Simulation summary

Crystal  System  Method  Remark  Result
pristine (001) facet of m-HfO<sub>2</sub>  C atom (bonded to 3 H and C; one of 2 alike) of intact adsorbed iPrOH, coverage 0.95 per nm²  r²SCAN on r²SCAN+rVV10 geometries  the surface is metastable, as it has a lower form; at best metastable, as a reacted form is lower; a bond of the surface opens  Bader atomic charge q(C) in the electronic ground state -0.02 e; q<sub>Bader</sub>(C) with the core hole (hole charge included) -1.13 e; increase in the adsorbate's Bader electron population with the core hole (an overestimate of the charge transfer) 0.11; initial-state ΔBE(C 1s) range across like atoms (max − min) 0.10 eV
TiN(111), with a full layer of NH in the places of the next N  C atom (bonded to 3 F and C; C-F 1.34 to 1.37 Å, C-C 1.49 Å) of intact adsorbed hexafluoroacetylacetone (enol), coverage 1.08 per nm²  r²SCAN on r²SCAN+rVV10 geometries  an idealized termination; a bond of the surface opens  Bader atomic charge q(C) in the electronic ground state 1.79 e; q<sub>Bader</sub>(C) with the core hole (hole charge included) 0.72 e; increase in the adsorbate's Bader electron population with the core hole (an overestimate of the charge transfer) 0.64
clean (0001) surface of ruthenium  C atom (bonded to H, 2 C and Mo; C-C 1.39 to 1.42 Å, C-Mo 2.40 Å; one of 5 alike) of intact adsorbed Mo(C6H6)2, coverage 0.99 per nm²  r²SCAN on r²SCAN+rVV10 geometries  partly dissociated, with a bond stretched by over 18%; at best metastable, as a reacted form is lower; a charge-transfer final state, so the main line may lie higher  q<sub>Bader</sub>(C) with the core hole (hole charge included) -1.29 e; increase in the adsorbate's Bader electron population with the core hole (an overestimate of the charge transfer) 0.95
β-Si<sub>3</sub>N<sub>4</sub> (0001) with surface densities of 6.0 nm⁻² for OH and 6.0 nm⁻² for NH  C atom (in C12H33N4Zr; bonded to 3 H and N; C-N 1.45 Å) of reacted Zr(NEtMe)4 (turned into C12H33N4Zr (with H from the slab, on O)), coverage 0.67 per nm²  r²SCAN on r²SCAN+rVV10 geometries  the surface is metastable, as it has a lower form; other products may be lower  Bader atomic charge q(C) in the electronic ground state 0.36 e; q<sub>Bader</sub>(C) with the core hole (hole charge included) -0.75 e; increase in the adsorbate's Bader electron population with the core hole (an overestimate of the charge transfer) 0.08